Calculated properties

r2SCAN+rVV10 gives Ag₈MnSn₃Te₄S₈ [Fmm2, orthorhombic] a volumetric mass density of 5.43 g/cm^3, an energy relative to competing phases of 112 meV per atom, an atomization energy per atom of 3.31 eV per atom and a total DOS at the Fermi energy of 0.13 per eV per atom.
r2SCAN+rVV10 gives Cu₂SnTe₂Se [Imm2, orthorhombic] a volumetric mass density of 6.07 g/cm^3, an energy relative to competing phases of 27 meV per atom, an atomization energy per atom of 3.44 eV per atom and a total DOS at the Fermi energy of 0.15 per eV per atom.
r2SCAN+U gives K₂BaMnV₂O₈ [P3̄m1, trigonal] a volumetric mass density of 4.00 g/cm^3 and an energy relative to competing phases of -25 meV per atom.
DFT-r2SCAN predicts that NP-LaPtSn has a volumetric mass density of 10.37 g/cm^3, an energy relative to competing phases of 14 meV per atom, an atomization energy per atom of 5.44 eV per atom and a total DOS at the Fermi energy of 0.67 per eV per atom.
DFT-r2SCAN gives TiNbN2 [P4/mmm] a volumetric mass density of 6.90 g/cm^3, an energy relative to competing phases of 119 meV per atom, an atomization energy per atom of 6.69 eV per atom and a total DOS at the Fermi energy of 0.44 per eV per atom.
DFT-r2SCAN gives Hf₃Zn₃C [Fd3̄m, cubic] a volumetric mass density of 11.33 g/cm^3, an energy relative to competing phases of -21 meV per atom, an atomization energy per atom of 4.99 eV per atom and a total DOS at the Fermi energy of 0.58 per eV per atom.
DFT-r2SCAN predicts that ThCoSi₂ [Cmcm, orthorhombic] has a volumetric mass density of 8.39 g/cm^3, an energy relative to competing phases of -23 meV per atom, an atomization energy per atom of 5.77 eV per atom and a total DOS at the Fermi energy of 0.50 per eV per atom.
r2SCAN+rVV10 gives Y₂₆S₂₇ [Fm3̄m, cubic] (non-spin-polarized) a volumetric mass density of 4.68 g/cm^3, an atomization energy per atom of 6.03 eV per atom and a total DOS at the Fermi energy of 0.454 per eV per atom.
DFT-r2SCAN predicts that half-Heusler titanium cobalt antimonide has a volumetric mass density of 7.57 g/cm^3, an energy relative to competing phases of -280 meV per atom and an atomization energy per atom of 4.64 eV per atom.
r2SCAN+rVV10 gives Li₂HgSiSe₄ [I4̄2m, tetragonal] a volumetric mass density of 4.92 g/cm^3, an energy relative to competing phases of -11 meV per atom and an atomization energy per atom of 3.27 eV per atom.
r2SCAN+rVV10 gives Ag2HgSnTeSe3 [P1] a volumetric mass density of 6.60 g/cm^3, an energy relative to competing phases of 28 meV per atom and an atomization energy per atom of 2.88 eV per atom.
DFT-r2SCAN gives Li₄ZnSi [P3̄m1, trigonal] a volumetric mass density of 2.34 g/cm^3, an energy relative to competing phases of 4 meV per atom, an atomization energy per atom of 2.33 eV per atom and a total DOS at the Fermi energy of 0.14 per eV per atom.
DFT-r2SCAN gives C-type lutetium oxide a volumetric mass density of 9.51 g/cm^3, an energy relative to competing phases of -601 meV per atom and an atomization energy per atom of 7.30 eV per atom. As measured, it has a density of 9.42 g/cm³ (cubic, 293 K).
DFT-r2SCAN gives BiTa7O19 [P-6c2] a volumetric mass density of 8.78 g/cm^3, an energy relative to competing phases of -10 meV per atom and an atomization energy per atom of 7.10 eV per atom.
DFT-r2SCAN predicts that Fe₆AlGe [P4/mmm, tetragonal] has a volumetric mass density of 7.88 g/cm^3 and an atomization energy per atom of 4.46 eV per atom.
r2SCAN+rVV10 predicts that TiSn₂O₆ [P4̄2₁m, tetragonal] has a volumetric mass density of 6.14 g/cm^3, an energy relative to competing phases of 29 meV per atom and an atomization energy per atom of 5.62 eV per atom.
DFT-r2SCAN predicts that GaSnSbO₆ [P4₂nm, tetragonal] has a volumetric mass density of 6.70 g/cm^3, an energy relative to competing phases of -6 meV per atom and an atomization energy per atom of 4.68 eV per atom.
vdW-DF3-opt2 gives Bi₂Sb₂S₃ [R3̄m, rhombohedral] a volumetric mass density of 6.57 g/cm^3, an energy relative to competing phases of 22 meV per atom and a total DOS at the Fermi energy of 0.03 per eV per atom.
DFT-r2SCAN gives Y₄CO₃ [Pm3̄m, cubic] a volumetric mass density of 5.96 g/cm^3, an energy relative to competing phases of 70 meV per atom, an atomization energy per atom of 6.61 eV per atom and a total DOS at the Fermi energy of 0.29 per eV per atom.
DFT-r2SCAN gives WPd₃ [Pmmm, orthorhombic] a volumetric mass density of 14.04 g/cm^3, an atomization energy per atom of 5.09 eV per atom and a total DOS at the Fermi energy of 0.689 per eV per atom.
r2SCAN+rVV10 gives Th₃MgBi₅ [P6₃/mcm, hexagonal] a volumetric mass density of 11.10 g/cm^3, an energy relative to competing phases of 40 meV per atom, an atomization energy per atom of 4.40 eV per atom and a total DOS at the Fermi energy of 0.42 per eV per atom.
r2SCAN+rVV10 predicts that Re₃Se₄Br [P2₁/c, monoclinic] has a volumetric mass density of 7.97 g/cm^3, an energy relative to competing phases of -33 meV per atom and an atomization energy per atom of 5.04 eV per atom.
r2SCAN+rVV10 predicts that AlAsO3 [R-3] has a volumetric mass density of 4.04 g/cm^3, an energy relative to competing phases of 1 meV per atom and an atomization energy per atom of 5.41 eV per atom.
r2SCAN+U predicts that CaAgVO4 [Pnma] has a volumetric mass density of 4.50 g/cm^3 and an energy relative to competing phases of -9 meV per atom.